Calculated properties

CsRhMo2O8 (P-3m1) by HSE06 → calculated bandgap 3.45 eV